When O interstitial in amorphous Ga-Zn-O (Ga:Zn = 1:5) (at a site where it sits at charge 0 as a peroxide ion, one O bonded to Zn at 2.02, 2.03 and 2.10 Å, the other O to Zn at 1.96 and 2.16 Å, EF at the CBM, referenced to ½O2) is calculated with hybrid DFT (HSE06) (remark: a learned potential made the glass; not checked against measurements, and a related check on crystals missed; one site in one model), the formation energy in charge state 0 is 0.83 eV.
We ran r2SCAN+rVV10 on the reaction Ga(CH3)3(g) + H* → Ga(CH3)2* + CH4(g) (exchange with a surface group; the two bonds swap partners) at a surface Sn atom next to Ge on H-covered Ge(001)-2×1 (2.56 nm² cell) and found that its Ga-Sn internuclear distance across the new bond in the optimized product structure is 2.64 Å.
We ran DFT (r2SCAN) on anatase TiO2 (I41/amd) doped with Sb on 1.56% of the Ti sites (4.6×10²⁰ cm⁻³) (periodically repeated neutral dopants, lattice constants fixed at the undoped r2SCAN values, no SOC) (remark: not checked against measurements) and found that its EF − EC (undoped host with the same number of electrons in jellium) is 0.212 eV.
We ran DFT (r2SCAN) on an O atom (bonded to 2 Ga and 2 Zn; 3.71 Å from the defect) at interstitial H (charge -1; as H on metal; nearest metals Ga at 1.6 Å, Zn at 2.2 Å, Ga at 2.5 Å, Zn at 2.9 Å and Zn at 3.0 Å) in amorphous Ga-Zn-O with Ga:Zn = 1:1 (remark: such values missed their lab check; a learned potential made the glass; usually not the lowest form at this charge) and found that its ¹⁷O NMR quadrupolar coupling parameter C_Q is 3.47 MHz and its ηQ is 0.82.